monoclinic Co1 Ni6 Pt2 in No. 12 by GGA-PBEsol => average nearest-neighbor distance at the 12-coordinate Pt site 2.560 Å
monoclinic Co3 Fe1 Pt3 in No. 8 by GGA-PBEsol => average nearest-neighbor distance at the 12-coordinate Pt site 2.656 Å
monoclinic Ir3 Mo1 Pt2 in No. 12 by GGA-PBEsol => average nearest-neighbor distance at the 12-coordinate Pt site 2.739 Å
monoclinic Al5 Pt2 Ti1 in No. 10 by r²SCAN => average nearest-neighbor distance at the 12-coordinate Pt site 2.773 Å
Fe2Ir4Pt3 in C2/m by GGA-PBEsol (remark: not the ground state) => average nearest-neighbor distance at the 12-coordinate Pt site 2.701 Å
monoclinic Al1 Cu1 Pt2 in No. 10 by r²SCAN => average nearest-neighbor distance at the 12-coordinate Pt site 2.724 Å
monoclinic Cu1 Pt1 Zn4 in No. 12 by r²SCAN => average nearest-neighbor distance at the 12-coordinate Pt site 2.682 Å
monoclinic Cr1 Pt2 in No. 8 by GGA-PBEsol (remark: doubtful) => average nearest-neighbor distance at the 12-coordinate Pt site 2.733 Å